At the PET-OMAD-S (machine-learned potential) level, a neutral vacant Sn site in Ti$_{2}$NbSn (space group #123) (supercell size: 32 atoms, reference: pure elements) shows a formation energy E$_{f}$ of 3.59 eV.

At the OFR2 level, neutral vanadium on the Fe site in VFe$_{4}$Au (space group #216) (supercell size: 24 atoms, reference: pure elements) (remark: doubtful: it includes the strain energy of another functional's geometry) shows a formation energy E$_{f}$ of 0.04 eV.

According to WC, a neutral vacant O site in rocksalt zinc oxide (supercell size: 32 atoms, chemical potential limit: Zn-rich) (remark: doubtful: it includes the strain energy of another functional's geometry) has a formation energy E$_{f}$ of 1.52 eV.

According to optB88-vdW, a neutral vacant Se site (site 1 of 2) in CdZnSeTe (space group #24) (supercell size: 32 atoms, reference: pure elements) (remark: doubtful: it includes the strain energy of another functional's geometry) has a formation energy E$_{f}$ of 2.71 eV.

According to SevenNet-0 (machine-learned potential), a neutral vacant F site in Ba$_{3}$CaF$_{8}$ (space group #139) (supercell size: 24 atoms, reference: pure elements) has a formation energy E$_{f}$ of 5.09 eV.

At the HSE06 level, neutral Zn on the S site (site 4 of 4) in Mg$_{2}$Zn$_{3}$S$_{4}$Se (space group #44) (supercell size: 30 atoms, reference: pure elements) (remark: doubtful: it includes the strain energy of another functional's geometry) shows a formation energy E$_{f}$ of 5.45 eV.

According to PET-OMat-S (machine-learned potential), neutral Mn on the Sn site in Zr$_{6}$MnSn$_{2}$ (space group #189) (supercell size: 27 atoms, reference: pure elements) has a formation energy E$_{f}$ of 2.08 eV.

According to PBEsol, a neutral Mg vacancy in MgLaSi2 (space group I41/amd) (32-atom cell, from the pure elements) has a formation energy E$_{f}$ of 1.54 eV.

According to PBEsol, neutral Ga on the As site (next to 2 Al and 2 Ga) in Ga$_{4}$Al$_{3}$As$_{7}$ (space group #146) (supercell size: 56 atoms, reference: pure elements) (remark: doubtful) has a formation energy E$_{f}$ of 2.53 eV.

At the LAK level, neutral Li on the Se site (3-fold site) in Cs$_{2}$Li$_{2}$ThSe$_{4}$ (space group #12) (supercell size: 27 atoms, reference: pure elements) (remark: doubtful: it includes the strain energy of another functional's geometry) shows a formation energy E$_{f}$ of 5.53 eV.

According to PBEsol, a neutral vacant C site (site 4 of 4) in Ti$_{5}$V$_{3}$C$_{4}$ (space group #8) (supercell size: 36 atoms, reference: pure elements) has a formation energy E$_{f}$ of 2.62 eV.

At the HSE06 level, a neutral Fe-on-S antisite in NaFeS2O8 (space group C2/m) (36-atom cell, from the pure elements) (remark: not the ground state; doubtful: it includes the strain energy of another functional's geometry) shows a formation energy E$_{f}$ of 4.66 eV.

According to r2SCAN+D3(BJ), a neutral S vacancy (site 3 of 3) in Mo3ReS6Te2 (space group Pmm2) (24-atom cell, from the pure elements) has a formation energy E$_{f}$ of 3.50 eV.

At the r2SCAN level, a neutral Se vacancy in Ac2MnO2Se2 (space group P-1) (28-atom cell, from the pure elements) shows a formation energy E$_{f}$ of 4.59 eV.

According to HSE06, a neutral vacant Pd site (site 1 of 5) in ZrPd$_{12}$Bi$_{3}$ (space group #123) (supercell size: 32 atoms, reference: pure elements) (remark: doubtful: it includes the strain energy of another functional's geometry) has a formation energy E$_{f}$ of 2.33 eV.

At the AM05 level, a neutral vacant Cs site in CsCuCdSe$_{2}$ (space group #12) (supercell size: 30 atoms, reference: pure elements) (remark: doubtful: it includes the strain energy of another functional's geometry) shows a formation energy E$_{f}$ of 2.73 eV.

At the vdW-DF2 level, the neutral Bi self-interstitial in Bi$_{3}$O$_{4}$Br (space group #123) (supercell size: 32 atoms, reference: pure elements) (remark: doubtful: it includes the strain energy of another functional's geometry) shows a formation energy E$_{f}$ of 7.36 eV.

According to r2SCAN, the neutral Cu self-interstitial in NaSrCuF$_{6}$ (space group #149) (supercell size: 27 atoms, reference: pure elements) (remark: doubtful) has a formation energy E$_{f}$ of -1.89 eV.

According to PET-OMat-S (machine-learned potential), a neutral interstitial H atom in Hf$_{2}$ZrInC (space group #123) (supercell size: 30 atoms, reference: pure elements) has a formation energy E$_{f}$ of -0.07 eV.

According to HSE06+D3(BJ), the neutral Ga self-interstitial in Pt$_{3}$GaO$_{8}$ (space group #166) (supercell size: 24 atoms, reference: pure elements) (remark: doubtful: it includes the strain energy of another functional's geometry) has a formation energy E$_{f}$ of -4.01 eV.

According to PBEsol, a neutral interstitial F atom in zinc titanium nitride (space group #122) (supercell size: 40 atoms, reference: pure elements) has a formation energy E$_{f}$ of 0.19 eV.

At the MACE-MPA-0 (machine-learned potential) level, neutral Pt on the S site in SnPt$_{2}$S$_{2}$Se$_{4}$ (space group #12) (supercell size: 27 atoms, reference: pure elements) (remark: doubtful: it includes the strain energy of another functional's geometry) shows a formation energy E$_{f}$ of 1.23 eV.

According to HSE06, the neutral Te self-interstitial in GeBi$_{2}$Sb$_{2}$Te$_{7}$ (space group #164) (supercell size: 36 atoms, reference: pure elements) (remark: doubtful: it includes the strain energy of another functional's geometry) has a formation energy E$_{f}$ of 1.38 eV.

At the r2SCAN+D4 level, a neutral interstitial O atom in Zn$_{6}$S$_{2}$SeTe$_{3}$ (space group #8) (supercell size: 36 atoms, reference: pure elements) shows a formation energy E$_{f}$ of -0.43 eV.